First-principles data

crystal	method	result
orthorhombic CaTi2O4(001) grown on tetragonal Si3Ge(210) [diamond structure (310)]	r2SCAN+rVV10	shortest interatomic distance across the interface 1.79 angstrom; interface dipole Δ -1.97 eV
cubic MgAl2O4(110) grown on tetragonal Pb2ZrTiO6(100) [perovskite (110)], fit 2	r2SCAN+rVV10	shortest interatomic distance across the interface 1.83 angstrom
Pm-3m Ni3Si(111) on P63/mmc BN(0001)	r2SCAN+rVV10	shortest interatomic distance across the interface 2.22 angstrom; interface dipole Δ 1.91 eV
tetragonal Mo2B(101) grown on hexagonal AlN(11-20)	r2SCAN+rVV10	shortest interatomic distance across the interface 1.57 angstrom; interface dipole Δ 0.544 eV
P-6m2 WN(0001) on R-3c Al2O3(11-23), fit 3	r2SCAN+rVV10	shortest interatomic distance across the interface 2.16 angstrom; interface dipole Δ 2.25 eV
tetragonal Sn(100) grown on cubic ZnSe(110)	r2SCAN+rVV10	shortest interatomic distance across the interface 2.77 angstrom; interface dipole Δ -0.697 eV
β-W(111) grown on cubic Ge(111)	r2SCAN+rVV10	shortest interatomic distance across the interface 2.54 angstrom; interface dipole Δ -0.495 eV
monoclinic Nb6C5(11-1) grown on trigonal SiO2(10-10)	r2SCAN+rVV10	shortest interatomic distance across the interface 2.19 angstrom
monoclinic Pd5B2(100) grown on tetragonal SnO2(101)	r2SCAN+rVV10	shortest interatomic distance across the interface 1.39 angstrom; interface dipole Δ -0.672 eV
fcc Cu(110) grown on orthorhombic antiperovskite Sr3SiO(100)	r2SCAN+rVV10	shortest interatomic distance across the interface 2.41 angstrom; interface dipole Δ 2.45 eV
P63/mmc Zr(10-10) on P21/c HfO2(10-1)	r2SCAN+rVV10	shortest interatomic distance across the interface 2.14 angstrom; interface dipole Δ 0.980 eV
fcc Pt(110) grown on orthorhombic LaOS(110)	r2SCAN+rVV10	shortest interatomic distance across the interface 2.17 angstrom; interface dipole Δ 2.18 eV
CsCl-type HoHg(100) grown on rock-salt MgO(100)	r2SCAN+rVV10	shortest interatomic distance across the interface 2.37 angstrom; interface dipole Δ 2.12 eV
fcc Ag(111) grown on rhombohedral Al2O3(01-12)	r2SCAN+rVV10	shortest interatomic distance across the interface 2.38 angstrom; interface dipole Δ 0.498 eV
hexagonal Mg(10-11) grown on rhombohedral Ga7Te10(01-12)	r2SCAN+rVV10	shortest interatomic distance across the interface 2.69 angstrom; interface dipole Δ -0.950 eV
Fm-3m Ag(111) on I-42m NiSi3P4(102)	r2SCAN+rVV10	shortest interatomic distance across the interface 2.44 angstrom; interface dipole Δ -0.762 eV
P-6m2 ZrTe(10-11) on P63mc AlN(10-10)	r2SCAN+rVV10	shortest interatomic distance across the interface 2.21 angstrom; interface dipole Δ 0.227 eV
tetragonal TiAl(101) grown on orthorhombic BeSiN2(010)	r2SCAN+rVV10	shortest interatomic distance across the interface 2.08 angstrom; interface dipole Δ 0.467 eV
B2 TbMg(110) grown on tetragonal ZnF2(110)	r2SCAN+rVV10	shortest interatomic distance across the interface 1.95 angstrom; interface dipole Δ -0.999 eV
cubic TiW(100) [bcc (100)] grown on cubic BP(100), fit 2	r2SCAN+rVV10	shortest interatomic distance across the interface 2.37 angstrom
cubic Si(111) grown on GaSe(0001) [P63/mmc]	r2SCAN+rVV10	shortest interatomic distance across the interface 3.31 angstrom
cubic RuAl(110) grown on antifluorite Na2Te(110)	r2SCAN+rVV10	shortest interatomic distance across the interface 2.75 angstrom; interface dipole Δ 1.90 eV
hexagonal Co(10-11) grown on perovskite CaSnO3(001)	r2SCAN+rVV10	shortest interatomic distance across the interface 1.95 angstrom; interface dipole Δ 0.837 eV
bcc W(110) grown on tetragonal ZrO2(001), fit 3	r2SCAN+rVV10	shortest interatomic distance across the interface 2.04 angstrom; interface dipole Δ 0.381 eV